Calculated properties

Task: estimate the TASK on r2SCAN geometries result for InGaZnO4:W (R3m) at a doping concentration of 4.9×10²⁰ cm⁻³ (4% of Zn replaced) (Ga and Zn separated into different layers, periodic neutral dopants, undoped r2SCAN lattice parameters, site sym. 3m, w/o SOC) (remark: not checked against measurements).
Answer: proportion of the CBM wavefunction residing on W 0.4 % and exchange splitting of the conduction band minimum (minority minus majority spin) 0.026 eV